According to DFT-r2SCAN, the Mo3La2O12(010) surface (space group C2/c, #15) (terminated by 2 O over 4 O) has an outer atoms move out from slab middle (O) of 0.29 Å.
At the DFT-r2SCAN level, the (10-10) surface of ErPtIn (space group P-62m) (ending in Er over Pt) shows an outer atoms move out from slab middle (Er) of -0.26 Å.
According to r2SCAN+U, the (010) surface of Ca2CoIrO6 (space group P21/c) (ending in O over O, pattern: 2 of 2 that end so) has an outer atoms move out from slab middle (O) of -0.11 Å.
According to DFT-r2SCAN, the (001) surface of EuDyCuS3 (space group Pnma) (ending in half a plane of Eu over S) has an outer atoms move out from slab middle (Eu) of -0.51 Å.
At the DFT-r2SCAN level, the Ti2Mg2BaO7(100) surface (space group Imm2, #44) (terminated by Ti2Mg2BaO7 over Ti2Mg2BaO7) shows an outer atoms move out from slab middle (Mg) of 0.06 Å, an outer atoms move out from slab middle (Ti) of -0.16 Å and an outer atoms move out from slab middle (Ba) of 0.01 Å.
At the r2SCAN+rVV10 level, the InBi2S4Cl(10-1) surface (space group C2/m, #12) (terminated by S over S and Bi) shows an outer atoms move out from slab middle (S) of -0.01 Å.
According to r2SCAN+U, the cubic FeKRb2F6(110) surface (terminated by 2 F over Rb2KFeF2) has an outer atoms move out from slab middle (F) of -0.24 Å.
According to DFT-r2SCAN, the Co4Zr4Ge7(101) surface (space group I4/mmm, #139) (terminated by a half-occupied layer of Zr2Ge2 over 2 Co) has an outer atoms move out from slab middle (Zr) of -0.16 Å and an outer atoms move out from slab middle (Ge) of -0.03 Å.
According to DFT-r2SCAN, the BeMgS2(102) surface (space group I-42d, #122) (terminated by S over Mg2Be2S2) has an outer atoms move out from slab middle (S) of 0.03 Å.
At the DFT-r2SCAN level, the Hf3Ge(100) surface (space group P42/n, #86) (terminated by Hf over Ge and Hf) shows an outer atoms move out from slab middle (Hf) of -0.12 Å.
According to DFT-r2SCAN, the AuCo2Ge4(10-11) surface (space group R-3m, #166) (terminated by Ge over Ge and Co) has an outer atoms move out from slab middle (Ge) of -0.33 Å.
According to DFT-r2SCAN, the RuZr6Te2(10-10) surface (space group P-62m, #189) (terminated by Zr over Te) has an outer atoms move out from slab middle (Zr) of -0.39 Å.
According to DFT-r2SCAN, the delafossite GaCuO2(01-15) surface (space group R-3m, #166) (terminated by a half-occupied layer of Cu over O) has an outer atoms move out from slab middle (Cu) of -0.65 Å.
At the DFT-r2SCAN level, the (100) surface of Zr2WSi2 (space group P4/mbm) (ending in Zr over Si) shows an outer atoms move out from slab middle (Zr) of -0.13 Å.
At the DFT-r2SCAN level, the Rh4Sc5Si10(110) surface (space group P4/mbm, #127) (terminated by a half-occupied layer of Sc over 2 Si) shows an outer atoms move out from slab middle (Sc) of -0.24 Å.
According to r2SCAN+U, the CrBaP2O7(010) surface (space group P-1, #2) (terminated by 2 O over Cr) has an outer atoms move out from slab middle (O) of -0.05 Å.
At the DFT-r2SCAN level, the monoclinic CoGe(010) surface (space group C2/m, #12) (terminated by CoGe over CoGe) shows an outer atoms move out from slab middle (Co) of -0.10 Å and an outer atoms move out from slab middle (Ge) of 0.04 Å.
At the DFT-r2SCAN level, the (010) surface of MgSiP2 (space group Pna21) (ending in P over MgSi) shows an outer atoms move out from slab middle (P) of 0.22 Å.
According to DFT-r2SCAN, the (10-11) face of takedaite (Ca3B2O6) (terminated by O over CaBO) has an outer atoms move out from slab middle (O) of -0.95 Å.
According to DFT-r2SCAN, the Bi4Ba3O12(110) surface (space group Im-3m, #229) (terminated by a half-occupied layer of Ba2Bi2 over O) has an outer atoms move out from slab middle (Ba) of -0.20 Å and an outer atoms move out from slab middle (Bi) of -0.49 Å.
At the DFT-r2SCAN level, the (001) surface of TiO2(B) (space group C2/m) (ending in O over O and Ti2O) shows an outer atoms move out from slab middle (O) of -0.01 Å.
According to DFT-r2SCAN, the (101) surface of LaAgTiO4 (space group P4/nmm) (ending in O over La) has an outer atoms move out from slab middle (O) of -0.06 Å.
According to r2SCAN+rVV10, the InAgSeS(010) surface (space group Cc, #9) (terminated by Ag over InSeS) has an outer atoms move out from slab middle (Ag) of -0.81 Å.
According to DFT-r2SCAN, the KHTeOF4(001) surface (space group P21, #4) (terminated by O over HF) has an outer atoms move out from slab middle (O) of 0.01 Å.